formula  case  functional  magnitude of the imaginary frequency [cm-1]  total Hirshfeld charge on the first reactant's atoms [e]
the transition state of the gas-phase protolysis Ti(CH3)(NH2)Cl2 + NH3 → Ti(CH3)(NH2)2Cl + HCl  singlet path  ωB97X-D3(BJ)  564  -0.10
transition state of the gas-phase protolysis Ti(CH3)2Cp2 + N2H4 → Ti(NH2NH)(CH3)2Cp + CpH  on the singlet potential energy surface  ωB97X-D3(BJ)  1426  -0.26